Calculated properties

Within LAK on r²SCAN geometries, ZnO (P63mc) with P on 6.25% of the Zn sites (2.6×10²¹ cm⁻³) (periodic array of neutral dopants, at the undoped r2SCAN lattice, site symmetry m, no spin-orbit coupling) (remark: not checked against measurements) is found to have an EV(doped) − EV(undoped) with the host cores aligned of -0.033 eV, a spectral weight retained by the valence band edge of 63 %, a P contribution to the valence band maximum of 0.5 %, a doping-induced conduction band edge shift (aligned at the host cores) of 0.524 eV, a Bloch spectral weight of the CB edge of 71 % and a P character of the CBM of 10 %. the reaction SiOC(CH3)(CHC(CH3)(O))* → acac* + Si* on Ir(100) (acac: acetylacetonate) was studied in harmonic transition-state theory on r²SCAN+rVV10//rev-vdW-DF2 (remark: the same calculation in rev-vdW-DF2 missed its lab check on barriers; the barrier may be too low, as DFT didn't follow the whole path), where its log10(k1/s⁻¹), forward step, T = 200 °C equals 6.3, its log10(k1/s⁻¹), forward step, T = 300 °C equals 7.4, its log10(k1/s⁻¹), forward step, T = 400 °C equals 8.2 and its log10 kb (s⁻¹ per site, unit coverages) at 300 °C equals 5.0. CCHCHCHC* → CHCHC* + CHC* on Rh(211) precovered with 5.6 O atoms/nm² (periodic surface cell of 1.07 square nanometres) was studied in harmonic transition-state theory on r²SCAN+rVV10//rev-vdW-DF2 (remark: the same calculation in rev-vdW-DF2 missed its lab check on clean surfaces' barriers; the layer rearranges into a higher form than its reference, and a lower one may exist; the search may have missed a lower arrangement of the layer; the slab's lower magnetic state isn't used), where its log10(k1/s⁻¹), forward step, T = 200 °C equals -3.8, its log10(k1/s⁻¹), forward step, T = 300 °C equals -0.8, its log10(k1/s⁻¹), forward step, T = 400 °C equals 1.3 and its log10 kb (s⁻¹ per site, unit coverages) at 300 °C equals 5.1. Within DFT-PBEsol, the band of the scissor of CH2 bonded to two C (one mode per cell) at the reacting site after the step O-H* + SiMe3(NC4H8) → O-SiMe2(NC4H8)* + CH4 on α-cristobalite SiO2(101) with 4.9 single silanols per nm² (1.6 nm² cell) (remark: such values missed their lab check in r2SCAN+rVV10; the product may have lower forms) is found to have a harmonic frequency of 1412 cm-1. Within r²SCAN molecular dynamics, the recoil ejection of Si(OH) from the surface of Si0.5Ge0.5(100), with OH on each dimer's Si and H on its Ge, on alternate sides of the row (kick along the outward normal to the group Si(OH) as a whole, which has 3 Si-Ge bonds to the surface and whose Si lies 2.10 Å below the highest atom, 1.22 nm² cell at 0 K, one trajectory after a recoil of 7.605 eV) is found to have a Si(OH) restoring force (t = 105.96 fs) of 0.58 eV/Å and a Si(OH) restoring force (t = 131.4 fs) of 0.32 eV/Å. Randomly distributed substitutional Ga on Mo sites in cubic Mo (molybdenum) in Im3̄m (defect-to-lattice-site ratio 3.0:100) was studied in r²SCAN on PBEsol geometries, where its approximate Mo share of the projected DOS at the Fermi level equals 99 % and its approximate Ga share of the projected DOS at the Fermi level equals 1 %. Within hybrid DFT (HSE06), Os on Hf's site in monoclinic HfO2 in P21/c (charge -1, spin 1/2, about C1 symmetry, nucleus: O with 3 Hf at 2.13 to 2.24 Å and 1 Os at 2.21 Å, 2.21 Å from the atom with the most spin) is found to have a ¹⁷O hyperfine coupling (Axx + Ayy + Azz)/3 of -5.05 MHz, a ¹⁷O anisotropic HFCC A_aniso (A∥ = A_iso + 2A_aniso) of -2.17 MHz, a ¹⁷O quadrupolar coupling constant CQ of -2.41 MHz, a quadrupolar asymmetry parameter ηQ of 0.30, a Voronoi spin population of the atom of 0.014 electrons and a p-orbital spin population in the atom's PAW sphere of 0.003 electrons. the gas-phase protolysis Nb(CH3)3Cl2 + N2H4 → Nb(NH2NH)(CH3)2Cl2 + CH4 was studied in transition-state theory with Eckart tunneling on PBE0-D3(BJ)//ωB97X-D3(BJ) (remark: the same calculation in ωB97M-V missed its lab check on rates), where its log10 of the bimolecular rate constant in cm³/(molecule·s) at 100 °C (high-pressure limit) equals -17.0, its log10 of the bimolecular rate constant in cm³/(molecule·s) at 200 °C (high-pressure limit) equals -16.7, its log10 of the bimolecular rate constant in cm³/(molecule·s) at 300 °C (high-pressure limit) equals -16.5 and its log10 of the bimolecular rate constant in cm³/(molecule·s) at 400 °C (high-pressure limit) equals -16.3. Silicon incorporated on the lanthanum sublattice (SiLa) in hexagonal lanthanum sesquioxide in P3̄m1 (charge 0, spin 1/2, about Cs symmetry, nucleus: La with 7 O at 2.33 to 2.84 Å, 3.8 Å from the atom with the most spin) was studied in hybrid DFT (HSE06) (remark: hardly checked against measurements for such a metal; this charge is never the stable one; probably depends on the cell's size; the orbital term is left out, and may be large; the isotropic part lacks core polarization), where its ¹³⁹La isotropic hyperfine coupling constant equals 61.2 MHz and its anisotropic ¹³⁹La hyperfine coupling constant b (A∥ = a + 2b) equals 4.76 MHz. Within rev-vdW-DF2, the IrAl(110) slab with one Rh atom substituted at the Ir site 4.4 Å below its Al/Ir-terminated surface (remark: this method missed its lab check on pure metals) is found to have a ΔE_sub (Rh from Rh(s), Ir to Ir(s)) of -0.25 eV. Within DFT-PBEsol, Ge diffusion along the coincidence interface of Cu(111) with Ti-terminated TiN(111) (matched at 4:3 surface cells, rotated by 30°, TiN strained by -2.4% and -2.4%) (remark: the same calculation in r2SCAN missed its lab check; an idealized interface) is found to have a substitutional germanium energy relative to the most stable germanium state there of 0.00 eV, an energy of the Ge_Cu–v_Cu pair above the most favourable Ge configuration there of 0.75 eV and an E(Ge interstitial or interstitialcy) − E(most stable Ge state there) of 0.97 eV. Within LAK on r²SCAN geometries, an O atom (of a hydroxyl; neighbours Zn at 1.98 Å (which has 4 O), Zn at 2.12 Å (5 O), In at 2.21 Å (6 O); H at 1.026 Å; 1.03 Å from the defect) at interstitial H (charge +1; as a hydroxyl; nearest metals Zn at 2.5 Å, Zn at 2.5 Å, In at 2.7 Å, In at 2.7 Å and In at 2.8 Å) in amorphous In-Zn-O with In:Zn = 5:1 (remark: such values missed their lab check; a learned potential made the glass; the sign means little, as η is near 1) is found to have a ¹⁷O C_Q of 3.58 MHz and a ηQ of 0.93. aqueous [TeF2(OH)3]⁻ (distorted square pyramidal, singlet) was studied in ωB97M-V/SMD//B3LYP-D4 with no outer waters, where its intrinsic atomic orbital (IAO) charge of the Te atom equals 2.12 e, its average IAO charge per F ligand equals -0.74 e, its mean partial charge per coordinated hydroxide in the intrinsic atomic orbital basis equals -0.54 e and its IAO charge on the most positive H equals 0.402 e. A Zn atom (bonded to 5 O; to 4 O without the defect; 2.98 Å from the defect) at an O vacancy with one H 3.7 Å away (charge +1; as H on metal; the missing O was bonded to 3 In and 1 Zn; the metals nearest to the vacant site are Zn at 1.6 Å, In at 2.1 Å, In at 2.6 Å, Zn at 3.0 Å and In at 3.0 Å) in amorphous indium gallium zinc oxide with an atomic ratio of In:Ga:Zn = 5:1:3 was studied in DFT (r2SCAN) (remark: not checked against measurements; a learned potential made the glass; without the cell's charged background, about 0.2 eV higher per unit of positive charge; with the core hole its sign may differ), where its initial-state Zn 1s core-level binding energy shift relative to the Zn average in the defect-free film equals -0.35 eV and its defect-induced initial-state shift in the Zn 1s binding energy of the same atom equals -0.48 eV. A1 (fcc) Ag as an ideal crystal (tensile strain along the normal of (111), 0 K, laterally clamped with no shear, minimum cell that admits no slip) was studied in DFT-PBEsol (remark: not checked against measurements), where its theoretical strength σth (maximum normal stress in tension) equals 15.4 GPa. Within DD-r²SCAN, the bismuth–chlorine complex (Bi_Si–Clᵢ) in diamond cubic elemental silicon (total spin moment of 1 μB in the +1 charge state and 0 μB in the 0 charge state) (remark: it has rearranged away from the named sites; one charge is never the lowest (negative U); the pair isn't bound at some charges) is found to have a (+1/0) donor level above the valence band of 0.45 eV and a donor ionization energy (+1/0) of 0.70 eV.